When the ligand-exchange pathway from TaF5 + GeH4 to TaHF4 + GeH3F in the gas phase is calculated with ωB97X-D3(BJ), the Ta–F bond distance (reacting bond, first reactant) is 1.85 angstrom, the MBO of the reacting Ta–F bond in reactant 1 is 1.07, the Ta partial charge in the first reactant (Hirshfeld scheme) is 1.04 e, the length of the germanium–hydrogen bond that reacts in the second reactant is 1.53 angstrom, the Mayer bond order of the second reactant's reacting germanium–hydrogen bond is 0.96 and the q_Hirshfeld(Ge) in reactant 2 is 0.24 e.
We ran ωB97X-D3(BJ) on the prereaction complex for the ligand exchange Ta(CH3)F4(g) + Al(CH3)3(g) → Ta(CH3)2F3(g) + Al(CH3)2F(g) (singlet) and found that its Ta–F distance (bond broken in the reaction) is 1.95 angstrom, its Ta–F Mayer BO (bond cleaved in the reaction) is 0.74, its Al–C distance (bond broken in the reaction) is 1.98 angstrom, its Al–C Mayer BO (bond cleaved in the reaction) is 1.02, its Ta–C distance (bond formed in the reaction) is 3.74 angstrom and its Ta-C Mayer bond order (bond formed by the reaction) is 0.04.